Relaxed structures from a DFT study of the aqueous equilibrium [Ce(H2O)8]³⁺ + C4H4O5²⁻ ⇌ [Ce(C4H4O5)(H2O)6]⁺ + 2 H2O; ligand, in any protonation state: L-malate

They can include metastable forms and fragments. Learned potentials proposed many of the starting structures.

A dissolved species (4 C, 1 Ce, 16 H and 11 O atoms, charge +1, doublet), relaxed in B3LYP-D4 in a continuum of water:
32
pbc="F F F"
Ce 0.548 -0.931 0.11
O -1.207 4.371 -0.875
C -0.9 3.233 -0.09
C -2.192 2.433 0.23
C -1.888 1.175 1.029
O -1.798 1.248 2.279
O -1.665 0.101 0.37
C 0.107 2.324 -0.806
O 0.777 1.52 -0.081
O 0.157 2.369 -2.056
H -0.451 3.585 0.85
H -2.676 2.163 -0.719
H -2.856 3.092 0.807
O 0.305 -0.355 -2.414
O 2.119 -2.545 1.417
O 0.601 -3.064 -1.376
O 0.403 -0.298 2.597
O 3 -0.582 -0.628
O -0.981 -2.77 1.167
H 0.28 0.631 -2.476
H 3.497 -1.371 -0.898
H -1.842 -2.405 1.426
H 2.804 -3 0.902
H 0.991 -3.844 -0.951
H 0.329 -1.047 3.208
H -1.157 4.094 -1.807
H -0.442 0.216 2.685
H -0.519 -0.664 -2.821
H -1.188 -3.524 0.592
H 1.654 -3.248 1.899
H 3.109 0.053 -1.354
H 1.08 -2.961 -2.214

A dissolved species (4 C, 1 Ce, 14 H and 10 O atoms, charge +1, doublet), relaxed in B3LYP-D4 in a continuum of water:
29
pbc="F F F"
Ce -0.143 -0.171 -1.069
O -0.625 0.089 3.077
C 0.102 1.272 2.776
C 1.619 0.986 2.672
C 1.904 -0.047 1.594
O 2.227 -1.215 1.908
O 1.718 0.322 0.378
C -0.433 1.936 1.492
O -1.084 1.166 0.694
O -0.202 3.137 1.292
H -0.047 1.983 3.602
H 1.971 0.619 3.646
H 2.141 1.925 2.435
O -1.733 0.911 -2.785
O 0.083 -1.945 -2.928
O 0.464 -2.368 0.126
O -2.411 -1.314 -0.652
O 1.296 1.171 -2.711
H -1.015 -0.222 2.24
H -2.62 0.525 -2.855
H -1.423 1.021 -3.698
H -0.068 -2.87 -2.675
H -0.429 -1.812 -3.742
H -0.262 -2.784 0.616
H 1.158 -2.155 0.798
H -2.55 -2.194 -1.038
H -2.662 -1.4 0.282
H 0.879 1.95 -3.112
H 2.146 1.485 -2.361

A dissolved species (4 C, 1 Ce, 16 H and 11 O atoms, charge +1, doublet), relaxed in B3LYP-D4 in a continuum of water:
32
pbc="F F F"
Ce 0.531 -0.944 0.026
O -1.404 4.333 -0.739
C -1.054 3.181 0.006
C -2.311 2.308 0.275
C -1.961 1.043 1.044
O -1.861 1.095 2.294
O -1.713 -0.012 0.362
C 0.001 2.347 -0.731
O 0.677 1.525 -0.034
O 0.079 2.462 -1.976
H -0.633 3.514 0.966
H -2.765 2.046 -0.691
H -3.016 2.917 0.858
O 0.252 -0.248 -2.467
O 2.208 -2.454 1.307
O 0.811 -2.962 -1.572
O 0.404 -0.369 2.544
O 2.947 -0.378 -0.718
O -0.95 -2.887 0.882
H 0.221 0.739 -2.484
H 2.997 0.291 -1.419
H -0.481 -3.67 1.212
H 2.736 -3.062 0.765
H 1.127 -3.789 -1.174
H 0.358 -1.134 3.138
H -1.306 4.1 -1.68
H -0.459 0.112 2.649
H -0.578 -0.543 -2.872
H -1.551 -2.628 1.599
H 1.808 -3.009 1.995
H 3.509 -1.109 -1.019
H 1.378 -2.816 -2.346

A dissolved species (4 C, 1 Ce, 16 H and 11 O atoms, charge +1, doublet), relaxed in B3LYP-D4 in a continuum of water:
32
pbc="F F F"
Ce 0.455 -0.983 -0.016
O -1.419 4.315 -0.816
C -1.031 3.189 -0.05
C -2.276 2.354 0.356
C -1.885 1.105 1.131
O -1.661 1.194 2.363
O -1.732 0.022 0.465
C -0.051 2.305 -0.83
O 0.646 1.485 -0.154
O -0.047 2.389 -2.08
H -0.529 3.552 0.859
H -2.818 2.073 -0.559
H -2.917 2.995 0.978
O 0.245 -0.307 -2.512
O 1.899 -2.761 1.238
O 0.752 -3.002 -1.619
O 0.559 -0.367 2.48
O 2.94 -0.371 -0.315
O -1.159 -2.878 0.729
H 0.16 0.677 -2.551
H 3.115 0.38 -0.904
H -0.74 -3.683 1.071
H 2.55 -2.39 1.855
H 1.021 -3.847 -1.226
H 0.51 -1.121 3.088
H -1.34 4.055 -1.752
H -0.268 0.162 2.636
H -0.52 -0.662 -2.991
H -1.794 -2.608 1.411
H 2.41 -3.346 0.656
H 3.568 -1.063 -0.574
H 1.355 -2.862 -2.367

A dissolved species (4 C, 1 Ce, 18 H and 12 O atoms, charge +1, doublet), relaxed in B3LYP-D4 in a continuum of water:
35
pbc="F F F"
Ce 0.106 0.696 -1.021
O 0.818 -0.946 3.965
C 0.194 -1.861 3.072
C -1.237 -1.422 2.766
C -1.37 -0.163 1.923
O -2.477 0.423 1.865
O -0.342 0.219 1.268
C 1.067 -2.048 1.814
O 2.198 -1.485 1.823
O 0.614 -2.769 0.886
H 0.14 -2.856 3.552
H -1.79 -1.286 3.707
H -1.757 -2.224 2.217
O -2.053 1.992 -0.323
O -1.877 -0.978 -1.215
O 0.735 3.176 -0.824
O 0.988 -1.645 -1.494
O 1.939 1.047 -2.847
O -1.11 1.266 -3.243
O 2.366 0.659 0.185
H 1.689 -0.758 3.563
H -2.796 1.971 -0.944
H -2.355 1.505 0.491
H -2.038 -1.379 -2.084
H -2.731 -0.609 -0.94
H 1.577 3.463 -1.211
H 0.076 3.824 -1.12
H 0.924 -2.154 -0.633
H 1.926 -1.666 -1.739
H 1.838 1.833 -3.408
H 2.04 0.306 -3.467
H -2.063 1.438 -3.172
H -0.757 1.997 -3.775
H 3.129 0.577 -0.407
H 2.39 -0.141 0.771

A dissolved species (4 C, 1 Ce, 14 H and 10 O atoms, charge +1, doublet), relaxed in B3LYP-D4 in a continuum of water:
29
pbc="F F F"
Ce 0.608 0.422 -0.279
O -1.851 -0.356 0.034
C -2.083 -0.755 1.392
C -1.713 -2.229 1.543
C -0.268 -2.622 1.229
O 0.531 -1.727 0.778
O 0.067 -3.807 1.421
C -1.313 0.156 2.374
O -0.421 0.923 1.873
O -1.599 0.083 3.581
H -3.154 -0.647 1.62
H -2.363 -2.826 0.883
H -1.937 -2.555 2.57
O 0.048 -1.052 -2.321
O -0.903 2.364 -1.068
O 2.14 2.261 0.735
O 3.064 -0.458 -0.463
O 1.689 1.59 -2.373
H -1.504 2.717 -0.392
H 2.444 1.108 -2.747
H 3.7 0.01 -1.026
H -0.021 -0.611 -3.183
H 2.509 2.899 0.103
H -2.44 0.381 -0.192
H 1.72 2.799 1.425
H -0.753 -1.594 -2.24
H 3.156 -1.396 -0.694
H -0.465 3.14 -1.453
H 1.111 1.781 -3.128

A dissolved species (4 C, 1 Ce, 18 H and 12 O atoms, charge +1, doublet), relaxed in B3LYP-D4 in a continuum of water:
35
pbc="F F F"
Ce 0.083 0.776 -0.971
O 0.829 -1.054 3.937
C 0.188 -1.929 3.016
C -1.242 -1.466 2.74
C -1.373 -0.172 1.952
O -2.479 0.419 1.924
O -0.347 0.236 1.31
C 1.045 -2.078 1.744
O 2.181 -1.523 1.759
O 0.576 -2.763 0.797
H 0.128 -2.941 3.459
H -1.788 -1.366 3.69
H -1.772 -2.24 2.161
O -2.114 1.993 -0.265
O -1.87 -0.901 -1.286
O 0.729 3.247 -0.666
O 0.933 -1.562 -1.544
O 1.918 1.149 -2.795
O -1.043 1.755 -3.101
O 2.364 0.668 0.19
H 1.696 -0.856 3.531
H -2.863 1.931 -0.877
H -2.389 1.503 0.558
H -1.815 -1.522 -2.029
H -2.756 -0.51 -1.337
H 1.582 3.531 -1.031
H 0.084 3.903 -0.976
H 0.872 -2.1 -0.701
H 1.868 -1.579 -1.796
H 1.619 1.536 -3.633
H 2.435 0.367 -3.045
H -2.014 1.742 -3.11
H -0.775 1.354 -3.943
H 3.124 0.605 -0.409
H 2.386 -0.153 0.748

A dissolved species (4 C, 1 Ce, 18 H and 12 O atoms, charge +1, doublet), relaxed in B3LYP-D4 in a continuum of water:
35
pbc="F F F"
Ce -0.009 0.654 -1.075
O 0.846 -0.852 3.98
C 0.281 -1.853 3.142
C -1.176 -1.522 2.817
C -1.381 -0.315 1.913
O -2.506 0.239 1.87
O -0.39 0.055 1.2
C 1.157 -2.048 1.889
O 2.238 -1.396 1.845
O 0.755 -2.861 1.014
H 0.291 -2.821 3.675
H -1.74 -1.376 3.751
H -1.64 -2.381 2.306
O -2.231 1.815 -0.32
O -2.012 -0.906 -1.537
O 0.699 3.112 -0.807
O 0.793 -1.758 -1.403
O 1.688 0.636 -3.072
O -1.117 1.809 -3.137
O 2.297 0.621 0.033
H 1.694 -0.617 3.553
H -2.438 1.334 0.529
H -2.106 2.743 -0.069
H -1.903 -1.581 -2.225
H -2.868 -0.485 -1.713
H 1.642 3.288 -0.665
H 0.417 3.739 -1.492
H 0.842 -2.233 -0.524
H 1.69 -1.793 -1.768
H 1.931 1.515 -3.406
H 1.391 0.144 -3.854
H -1.94 2.273 -2.914
H -0.582 2.456 -3.623
H 3.038 0.501 -0.581
H 2.349 -0.136 0.672

A dissolved species (4 C, 1 Ce, 20 H and 13 O atoms, charge +1, doublet), relaxed in B3LYP-D4 in a continuum of water:
38
pbc="F F F"
Ce -0.467 -0.896 -0.73
O 0.293 3.579 2.844
C 0.645 2.612 1.861
C 1.951 1.935 2.263
C 2.499 0.978 1.206
O 2.944 -0.14 1.585
O 2.51 1.361 -0.007
C -0.512 1.633 1.612
O -1.682 2.084 1.662
O -0.214 0.441 1.296
H 0.794 3.115 0.886
H 1.826 1.398 3.213
H 2.708 2.722 2.416
O -1.75 -2.285 1.072
O 1.98 -0.696 -1.65
O 0.205 1.545 -1.493
O -2.64 0.491 -0.379
O -0.709 -0.554 -3.304
O 0.129 -3.242 -1.741
O -2.562 -2.117 -1.787
O 1.243 -2.132 0.797
H -0.64 3.81 2.696
H -1.545 -2.007 1.979
H -2.715 -2.221 1.001
H 2.374 0.012 -1.07
H 2.492 -1.498 -1.466
H -0.431 2.232 -1.242
H 1.012 1.718 -0.952
H -2.467 1.121 0.364
H -2.932 1.034 -1.127
H -1.609 -0.752 -3.608
H -0.547 0.373 -3.541
H -0.04 -3.328 -2.693
H 1.06 -3.491 -1.625
H -3.389 -1.797 -1.395
H -2.573 -3.078 -1.656
H 0.848 -2.496 1.603
H 1.908 -1.465 1.107

A dissolved species (4 C, 1 Ce, 18 H and 12 O atoms, charge +1, doublet), relaxed in B3LYP-D4 in a continuum of water:
35
pbc="F F F"
Ce -0.387 -0.356 -1.08
O -0.7 1.219 3.837
C -0.048 1.77 2.711
C 1.483 1.546 2.764
C 1.799 0.05 2.762
O 1.383 -0.628 3.736
O 2.411 -0.446 1.761
C -0.56 1.186 1.39
O -1.082 0.034 1.368
O -0.329 1.824 0.32
H -0.246 2.852 2.701
H 1.96 2.05 1.914
H 1.857 1.992 3.698
O 0.855 -2.162 0.325
O 1.11 -1.823 -2.669
O -1.992 -2.342 -0.569
O -2.757 0.729 -1.182
O 0.065 1.462 -2.862
O -1.633 -0.981 -3.29
O 2.049 0.434 -0.739
H -0.228 0.39 4.064
H 0.279 -2.696 0.892
H 1.461 -1.682 0.942
H 1.39 -1.379 -3.486
H 1.931 -2.132 -2.255
H -2.051 -2.571 0.373
H -2.906 -2.171 -0.845
H -3.022 1.068 -2.051
H -2.808 1.494 -0.587
H -0.679 1.676 -3.447
H 0.373 2.314 -2.514
H -2.599 -1.052 -3.229
H -1.34 -1.824 -3.672
H 2.68 -0.054 -1.288
H 2.283 0.21 0.205

A dissolved species (4 C, 1 Ce, 16 H and 11 O atoms, charge +1, doublet), relaxed in B3LYP-D4 in a continuum of water:
32
pbc="F F F"
Ce 0.491 0.72 0.718
O -2.219 -1.981 -3.431
C -1.878 -1.716 -2.082
C -0.729 -2.654 -1.624
C -0.309 -2.385 -0.187
O -0.974 -2.884 0.752
O 0.684 -1.597 -0.001
C -1.465 -0.25 -1.897
O -1.08 0.389 -2.903
O -1.475 0.202 -0.708
H -2.768 -1.908 -1.463
H 0.129 -2.508 -2.297
H -1.092 -3.687 -1.716
O -1.337 2.35 1.516
O 2.978 0.371 0.084
O 0.794 1.9 -1.569
O 1.634 0.593 3.025
O 1.71 2.98 1.159
O -0.963 -0.675 2.367
H -1.706 -1.356 -3.976
H -2.229 1.974 1.58
H -1.188 2.807 2.36
H 3.312 -0.526 0.246
H 3.608 0.964 0.523
H 0.163 1.476 -2.202
H 1.675 1.804 -1.962
H 1.447 -0.216 3.528
H 2.598 0.702 3.053
H 1.705 3.294 2.077
H 1.398 3.731 0.629
H -1.041 -1.566 1.938
H -1.871 -0.35 2.465

A dissolved species (4 C, 1 Ce, 14 H and 10 O atoms, charge +1, doublet), relaxed in B3LYP-D4 in a continuum of water:
29
pbc="F F F"
Ce -0.426 -0.877 0.954
O 0.403 2.785 -3.224
C 0.544 1.565 -2.521
C 1.887 1.544 -1.74
C 2.053 0.282 -0.908
O 1.575 0.305 0.283
O 2.581 -0.735 -1.413
C -0.627 1.341 -1.556
O -0.862 0.134 -1.211
O -1.233 2.336 -1.108
H 0.545 0.754 -3.263
H 2.699 1.616 -2.477
H 1.913 2.423 -1.08
O 1.156 -2.631 -0.053
O -2.008 -1.644 2.852
O 0.824 -0.405 3.141
O -1.991 -2.696 0.013
O -1.667 1.315 1.427
H 0.012 3.431 -2.609
H 0.758 -3.284 -0.649
H 1.794 -2.104 -0.602
H -2.033 -2.593 3.055
H -1.925 -1.199 3.711
H 0.308 -0.264 3.95
H 1.477 0.313 3.119
H -1.882 -2.891 -0.932
H -2.943 -2.548 0.136
H -1.637 1.843 0.59
H -1.294 1.884 2.118

A dissolved species (4 C, 1 Ce, 16 H and 11 O atoms, charge +1, doublet), relaxed in B3LYP-D4 in a continuum of water:
32
pbc="F F F"
Ce 0.391 0.474 -0.416
O -1.946 -0.471 0.193
C -2.01 -0.905 1.56
C -1.546 -2.357 1.641
C -0.112 -2.649 1.193
O 0.582 -1.697 0.695
O 0.314 -3.814 1.331
C -1.186 0.03 2.471
O -0.404 0.856 1.894
O -1.33 -0.084 3.703
H -3.055 -0.859 1.901
H -2.216 -2.981 1.028
H -1.655 -2.713 2.676
O -0.05 -1.296 -2.292
O -1.312 1.371 -2.187
O 2.392 1.57 0.879
O 2.701 -0.759 -0.841
O 1.751 1.762 -2.26
O -0.207 3.019 -0.058
H -2.01 0.75 -2.447
H 1.253 2.452 -2.727
H 2.854 -1.017 -1.763
H 0.465 3.649 -0.364
H 0.305 -1.07 -3.167
H 3.149 0.962 0.868
H -2.592 0.238 0.048
H 2.198 1.721 1.817
H -0.318 3.206 0.888
H 0.337 -2.159 -2.077
H 2.464 -1.583 -0.379
H -1.775 2.155 -1.85
H 2.565 2.196 -1.958

A dissolved species (4 C, 1 Ce, 20 H and 13 O atoms, charge +1, doublet), relaxed in B3LYP-D4 in a continuum of water:
38
pbc="F F F"
Ce 1.086 -0.473 -0.799
O -2.676 1.686 3.854
C -2.212 1.391 2.545
C -2.684 -0.014 2.121
C -2.018 -0.515 0.852
O -0.747 -0.598 0.869
O -2.726 -0.83 -0.139
C -2.714 2.467 1.56
O -3.576 3.27 1.993
O -2.245 2.453 0.385
H -1.109 1.413 2.543
H -3.777 -0.024 2.006
H -2.412 -0.706 2.934
O 3.109 1.197 -0.793
O -1.034 -0.938 -2.149
O 3.441 -1.632 -0.446
O 1.772 -0.197 1.715
O 1.78 -2.06 -2.805
O 1.325 0.759 -3.122
O 0.696 -2.956 -0.09
O 0.172 1.843 -0.427
H -3.32 2.412 3.731
H 3.885 0.748 -0.419
H 2.996 2.003 -0.264
H -1.76 -0.982 -1.454
H -1.04 -1.792 -2.606
H 3.552 -2.326 -1.116
H 3.55 -2.081 0.407
H 0.868 -0.113 2.07
H 2.225 0.63 1.945
H 1.222 -2.843 -2.937
H 1.687 -1.539 -3.62
H 0.491 1.062 -3.515
H 1.885 1.55 -3.065
H -0.233 -3.136 0.127
H 0.959 -3.66 -0.703
H -0.754 2.018 -0.079
H 0.338 2.511 -1.108

A dissolved species (4 C, 1 Ce, 14 H and 10 O atoms, charge +1, doublet), relaxed in B3LYP-D4 in a continuum of water:
29
pbc="F F F"
Ce -0.799 -0.252 -0.005
O 1.067 1.458 -0.512
C 2.328 0.813 -0.736
C 3.047 0.476 0.572
C 2.333 -0.45 1.56
O 1.11 -0.765 1.342
O 2.976 -0.846 2.551
C 2.064 -0.432 -1.603
O 0.851 -0.824 -1.694
O 3.038 -0.982 -2.143
H 2.977 1.484 -1.321
H 3.255 1.417 1.11
H 4.03 0.039 0.34
O -0.969 -2.811 0.311
O -0.985 1.494 1.898
O -1.95 1.824 -1.065
O -3.201 -0.432 1.017
O -2.372 -1.214 -1.866
H 1.179 2.205 0.099
H -0.432 -3.173 1.033
H -1.852 -3.199 0.425
H -0.142 1.685 2.34
H -1.344 2.359 1.646
H -2.892 1.74 -1.283
H -1.532 2.179 -1.865
H -3.291 -0.357 1.98
H -3.736 -1.201 0.767
H -2.854 -0.52 -2.343
H -1.905 -1.715 -2.554

A dissolved species (4 C, 1 Ce, 12 H and 9 O atoms, charge +1, doublet), relaxed in B3LYP-D4 in a continuum of water:
26
pbc="F F F"
Ce 0.404 0.765 -0.586
O -0.108 -1.531 0.429
C -1.509 -1.692 0.698
C -1.918 -1.041 2.021
C -1.69 0.465 2.177
O -1.011 1.087 1.281
O -2.163 1.024 3.184
C -2.278 -1.12 -0.507
O -1.617 -0.371 -1.307
O -3.481 -1.404 -0.619
H -1.743 -2.766 0.756
H -1.365 -1.534 2.839
H -2.982 -1.247 2.21
O 2.147 0.455 1.288
O 1.946 -0.84 -1.81
O -0.19 1.976 -2.777
O 2.193 2.599 -0.952
H 2.403 2.881 -1.856
H 0.529 2.314 -3.335
H 3.003 0.082 1.021
H 2.817 -0.52 -2.096
H -0.807 1.534 -3.383
H 2.107 -1.703 -1.395
H 0.414 -1.82 1.194
H 1.85 -0.099 2.028
H 3.049 2.505 -0.503

A dissolved species (4 C, 1 Ce, 18 H and 12 O atoms, charge +1, doublet), relaxed in B3LYP-D4 in a continuum of water:
35
pbc="F F F"
Ce 0.081 0.776 -0.965
O 0.837 -1.061 3.938
C 0.194 -1.935 3.018
C -1.237 -1.472 2.747
C -1.371 -0.179 1.957
O -2.48 0.407 1.928
O -0.346 0.232 1.316
C 1.048 -2.08 1.743
O 2.184 -1.527 1.757
O 0.577 -2.762 0.794
H 0.136 -2.947 3.459
H -1.779 -1.37 3.699
H -1.769 -2.247 2.172
O -2.117 1.985 -0.259
O -1.868 -0.909 -1.279
O 0.741 3.242 -0.678
O 0.943 -1.554 -1.541
O 1.905 1.128 -2.804
O -1.06 1.757 -3.086
O 2.361 0.677 0.204
H 1.703 -0.862 3.53
H -2.865 1.928 -0.873
H -2.393 1.494 0.562
H -1.806 -1.537 -2.015
H -2.755 -0.523 -1.338
H 1.629 3.497 -0.976
H 0.14 3.899 -1.064
H 0.88 -2.094 -0.699
H 1.881 -1.564 -1.787
H 1.669 1.732 -3.526
H 2.216 0.319 -3.241
H -2.027 1.692 -3.114
H -0.755 1.39 -3.932
H 3.117 0.616 -0.4
H 2.386 -0.147 0.756

A dissolved species with 12 outer waters (4 C, 1 Ce, 40 H and 23 O atoms, charge +1, doublet), relaxed in B3LYP-D4 in a continuum of water:
68
pbc="F F F"
Ce -0.305 -0.033 0.034
O -2.241 -1.709 0.255
C -2.556 -2.041 1.604
C -1.71 -3.231 2.054
C -0.199 -3.036 1.969
O 0.266 -1.973 1.454
O 0.523 -3.962 2.42
C -2.372 -0.821 2.53
O -1.75 0.185 2.036
O -2.819 -0.88 3.687
H -3.616 -2.329 1.668
H -1.963 -4.104 1.43
H -1.964 -3.505 3.088
O -0.721 -1.288 -2.268
O -2.409 1.018 -1.046
O 1.689 0.714 1.475
O 1.985 -1.245 -0.811
O 0.738 1.238 -2.043
O -0.392 2.632 0.463
H -2.85 0.484 -1.724
H 0.202 2.009 -2.285
H 2.413 -0.77 -1.54
H 0.45 3.141 0.528
H -0.115 -0.811 -2.858
H 2.365 0.032 1.694
H -3.085 -1.577 -0.258
H 1.644 1.379 2.209
H -0.819 2.764 1.34
H -0.319 -2.186 -2.153
H 2.65 -1.266 -0.079
H -2.285 1.914 -1.436
H 1.58 1.602 -1.666
O 0.667 -3.523 -1.592
H 1.12 -4.016 -2.292
H 1.314 -2.844 -1.287
O 2.939 1.992 -0.643
H 3.757 1.497 -0.879
H 2.559 1.5 0.124
O -1.299 2.582 3.077
H -1.574 1.652 2.853
H -2.063 3.011 3.488
O -1.838 3.617 -1.645
H -1.249 3.879 -2.368
H -1.244 3.428 -0.877
O -3.156 1.568 -4.407
H -2.79 2.128 -3.703
H -2.55 1.691 -5.154
O -3.225 -1.061 -3.461
H -2.314 -1.211 -3.12
H -3.207 -0.156 -3.848
O 1.476 2.764 3.245
H 1.68 3.392 2.521
H 0.495 2.779 3.312
O 1.95 4.096 0.78
H 1.984 5.001 0.436
H 2.522 3.551 0.193
O -4.518 -1.55 -1.126
H -5.069 -0.793 -0.877
H -4.171 -1.336 -2.03
O 3.568 -1.249 1.407
H 3.482 -2.143 1.843
H 4.507 -1.015 1.438
O 3.173 -3.643 2.538
H 3.557 -4.361 2.012
H 2.183 -3.764 2.463
O 5.141 0.406 -1.201
H 5.295 0.244 -2.145
H 4.882 -0.46 -0.846

A dissolved species with 12 outer waters (4 C, 1 Ce, 40 H and 23 O atoms, charge +1, doublet), relaxed in B3LYP-D4 in a continuum of water:
68
pbc="F F F"
Ce 0.141 0.037 -0.116
O -2.216 -0.88 0.392
C -2.431 -1.234 1.753
C -2.055 -2.701 1.943
C -0.646 -3.013 1.46
O 0.171 -2.037 1.334
O -0.332 -4.202 1.221
C -1.633 -0.291 2.673
O -0.942 0.611 2.103
O -1.709 -0.455 3.91
H -3.494 -1.102 2.009
H -2.767 -3.344 1.406
H -2.112 -2.976 3.008
O -0.164 -1.892 -1.849
O -1.4 0.772 -2.144
O 1.968 1.272 1.328
O 2.456 -1.255 -0.29
O 1.808 0.873 -1.951
O -0.417 2.633 -0.06
H -1.967 0.018 -2.432
H 1.413 1.228 -2.776
H 2.77 -0.901 -1.138
H 0.146 3.201 -0.647
H 0.179 -1.679 -2.755
H 2.345 0.684 2.045
H -3.013 -0.417 0.015
H 1.51 1.98 1.829
H -0.266 2.967 0.851
H 0.362 -2.668 -1.548
H 2.265 -2.205 -0.456
H -2.026 1.473 -1.857
H 2.435 1.551 -1.614
O -2.992 2.702 -0.914
H -3.199 3.521 -1.389
H -2.106 2.839 -0.494
O -4.326 0.252 -0.76
H -4.133 -0.188 -1.607
H -3.989 1.169 -0.865
O 0.267 1.408 -4.152
H -0.483 1.313 -3.512
H 0.043 2.133 -4.753
O 1.23 4.208 -1.543
H 1.17 3.991 -2.486
H 2.07 3.791 -1.243
O -2.801 -1.53 -2.675
H -1.962 -1.931 -2.353
H -2.868 -1.793 -3.605
O 3.318 2.692 -0.545
H 4.281 2.751 -0.471
H 2.995 2.189 0.246
O 0.169 2.948 2.625
H -0.343 2.108 2.739
H 0.015 3.496 3.407
O 1.491 -3.826 -0.757
H 0.92 -4.11 0.004
H 1.805 -4.632 -1.192
O 0.667 0.209 5.125
H 0.644 1.148 5.362
H -0.21 0.033 4.7
O 2.813 -0.197 3.391
H 2.054 -0.078 4.011
H 2.778 -1.146 3.121
O 0.653 -1.315 -4.389
H 0.57 -0.336 -4.459
H 1.596 -1.497 -4.52
O 2.54 -2.794 2.497
H 1.733 -2.566 1.974
H 3.212 -3.009 1.834

A dissolved species with 12 outer waters (4 C, 1 Ce, 42 H and 24 O atoms, charge +1, doublet), relaxed in B3LYP-D4 in a continuum of water:
71
pbc="F F F"
Ce -0.614 0.807 0.114
O 1.234 0.27 4.978
C 0.828 -1.022 4.542
C -0.693 -1.109 4.466
C -1.343 -0.289 3.36
O -2.589 -0.121 3.39
O -0.591 0.165 2.441
C 1.539 -1.397 3.232
O 2.483 -0.64 2.862
O 1.167 -2.445 2.639
H 1.166 -1.777 5.278
H -1.126 -0.812 5.433
H -0.992 -2.157 4.307
O -3.001 1.208 1.112
O -2.257 -0.693 -1.106
O -0.639 3.266 0.704
O 0.414 -1.569 0.155
O 1.128 0.583 -1.882
O -1.388 2.196 -2.034
O 1.685 1.357 1.083
H 1.992 0.511 4.413
H -3.735 0.865 0.557
H -2.991 0.701 1.973
H -2.041 -1.155 -1.948
H -3.165 -0.326 -1.201
H -0.073 3.802 0.092
H -1.547 3.648 0.66
H 0.64 -1.923 1.048
H 1.271 -1.554 -0.332
H 0.652 0.506 -2.741
H 1.721 -0.202 -1.805
H -1.195 1.643 -2.83
H -0.789 2.958 -2.091
H 2.362 1.676 0.454
H 2.084 0.665 1.652
O -3.326 3.924 0.735
H -3.347 2.99 1.045
H -3.631 3.845 -0.193
O -3.977 3.064 -1.881
H -3.041 2.801 -2.06
H -4.291 3.51 -2.681
O -1.449 -2.075 -3.364
H -0.963 -2.744 -2.806
H -2.13 -2.566 -3.848
O 1.045 4.609 -0.962
H 0.695 4.82 -1.841
H 1.747 3.93 -1.118
O -0.603 0.436 -3.981
H -0.419 0.578 -4.922
H -0.916 -0.497 -3.887
O -0.293 -3.672 -1.545
H -0.202 -2.961 -0.871
H 0.627 -4.008 -1.625
O 2.423 -4.26 -1.392
H 2.971 -4.954 -1.788
H 2.639 -4.256 -0.421
O 4.245 -1.398 0.956
H 5.09 -0.953 1.117
H 3.624 -1.092 1.669
O 3.05 -3.935 1.237
H 2.329 -3.467 1.72
H 3.711 -3.222 1.117
O 2.831 2.545 -1.164
H 2.277 1.857 -1.612
H 3.678 2.562 -1.633
O -4.678 0.583 -0.989
H -5.583 0.27 -1.129
H -4.612 1.478 -1.403
O 2.764 -1.504 -1.336
H 2.734 -2.465 -1.54
H 3.387 -1.412 -0.575

A dissolved species with 12 outer waters (4 C, 1 Ce, 42 H and 24 O atoms, charge +1, doublet), relaxed in B3LYP-D4 in a continuum of water:
71
pbc="F F F"
Ce 0.321 1.267 -0.244
O 0.819 -0.756 4.757
C 0.326 -1.666 3.784
C -1.092 -1.284 3.365
C -1.2 0.017 2.589
O -2.322 0.594 2.523
O -0.162 0.45 2.007
C 1.31 -1.773 2.61
O 2.399 -1.15 2.711
O 0.986 -2.512 1.633
H 0.281 -2.681 4.221
H -1.737 -1.233 4.254
H -1.514 -2.073 2.721
O -1.874 2.389 0.582
O -1.319 -0.572 -0.742
O 1 3.736 -0.284
O 1.582 -0.999 -0.568
O 2.085 1.552 -2.124
O -1.007 2.02 -2.404
O 2.424 1.37 1.241
H 1.71 -0.501 4.451
H -2.593 2.399 -0.094
H -2.171 1.79 1.321
H -1.09 -1.478 -1.066
H -2.299 -0.494 -0.8
H 0.97 4.042 -1.217
H 0.351 4.29 0.217
H 1.257 -1.623 0.126
H 2.537 -0.939 -0.371
H 1.846 2.34 -2.654
H 2.026 0.779 -2.724
H -1.961 2.152 -2.202
H -0.977 1.284 -3.072
H 3.278 1.328 0.743
H 2.422 0.569 1.804
O -4.064 -0.37 -0.821
H -4.338 -0.538 0.121
H -4.534 -1.021 -1.363
O -0.957 4.869 1.256
H -1.436 4.023 1.076
H -1.507 5.565 0.866
O -4.551 -0.78 1.803
H -5.327 -0.33 2.17
H -3.77 -0.3 2.177
O 0.837 3.886 -3.038
H 0.722 4.508 -3.771
H 0.013 3.342 -2.985
O -0.786 -3.101 -1.577
H 0.15 -3.162 -1.824
H -0.856 -3.574 -0.71
O -3.61 2.195 -1.507
H -3.942 1.28 -1.328
H -4.38 2.745 -1.712
O 4.184 -1.579 0.662
H 3.592 -1.434 1.442
H 3.95 -2.483 0.364
O 2.879 -4.066 0.3
H 2.508 -4.228 -0.581
H 2.18 -3.562 0.776
O -0.874 -0.053 -4.14
H 0.003 -0.446 -3.913
H -0.8 0.213 -5.069
O 1.561 -0.943 -3.28
H 2.14 -1.582 -3.721
H 1.537 -1.197 -2.327
O 4.759 0.962 -0.153
H 4.683 -0.003 0.04
H 5.567 1.246 0.3
O -1.048 -4.126 0.942
H -0.341 -3.552 1.332
H -0.752 -5.035 1.097
